Calculated properties

Task: estimate the r²SCAN+rVV10 result for a gain peak (mostly the O-H stretch of weakly hydrogen-bonded OH bonded to two Hf; the lower in wavenumber of 2 such) in the infrared difference spectrum (after less before, reacting groups only, field normal to the surface, 20 cm-1 line width) of the step O-H* + HfCl4 → O-HfCl3* + HCl on HfO2 (amorphous, surface OH: 6.7 nm⁻²) (cell area 1.2 nm²) (remark: not checked against measurements; one small patch, and a learned potential made the glass; the product may have lower forms).
Answer: IR intensity increase ΔI per cell, as one line of the same peak height 69 km/mol

Q: What does r²SCAN give for an O atom (bonded to 2 In, 1 Ga and 1 Zn; 3.56 Å from the defect) at interstitial H (charge +1; as a hydroxyl; nearest metals Ga at 2.4 Å, Ga at 2.5 Å, Ga at 2.6 Å, In at 2.8 Å and Zn at 2.8 Å) in a-InGaZnO (In:Ga:Zn = 2:3:1) (remark: not checked against measurements; a learned potential made the glass; without the cell's charged background, about 0.2 eV higher per unit of positive charge; with the core hole its sign may differ)?
A: The initial-state O 1s core-level shift (CLS) from the mean O binding energy in the defect-free film is -0.20 eV and the O 1s BE shift (initial state only, same atom, defective minus pristine) is -0.03 eV.

Task: estimate the r²SCAN+rVV10//rev-vdW-DF2 result for CH3 adsorbed on Ru(0001) precovered with 5.9 Cl per nm² (1.02 nm² cell) (remark: the same calculation in rev-vdW-DF2 missed its lab check on clean surfaces).
Answer: adsorption energy (negative values indicate binding) -1.98 eV and coverage-induced change in adsorption energy from the clean surface (positive if weaker) 0.49 eV

Q: What does a mean-field microkinetic model on rev-vdW-DF2 (worse than guessing on published processes) give for thermal ALD of CoAl on Al/Co-terminated CoAl(110) from Co(EtCp)2, then Al(CH3)3, then H2 (doses: 10 Pa for 2 s then 100 Pa for 10 s then 100 Pa for 10 s, with 5 s purges) (remark: this model missed its lab check; the model has no sink for the precursor's carbon, so any that stays limits growth; no growth of CoAl, with solid Al4C3 favoured; that may be false, as this functional puts deposition too far uphill; not yet steady)?
A: The net number of Al atoms deposited per unit area per cycle at 300 °C is 0.13 atoms/nm².